Ga4Se3Te3 (Cm), neutral Se-on-Te antisite (site 2 of 3), 30-atom cell, from the pure elements
functional: DFT-LDA
remark: doubtful: it includes the strain energy of another functional's geometry
formation energy: -0.30 eV

tetragonal Au-In-Sn compound Au2In3Sn (No. 115), neutral In antisite on the Au site (In_Au), 24-atom simulation cell, with respect to the elemental phases
functional: GGA-PBEsol
formation energy: 1.13 eV

monoclinic tin platinum selenide SnPt3Se8 (No. 12), neutral Pt self-interstitial (Pt_i), 24-atom simulation cell, with respect to the elemental phases
functional: r2SCAN+rVV10
formation energy: 1.24 eV

tetragonal palladium indium antimonide Pd12In3Sb (No. 123), neutral In vacancy defect (Vac_In) (site 2 of 2), 32-atom simulation cell, with respect to the elemental phases
functional: r2SCAN+SOC
formation energy: 3.47 eV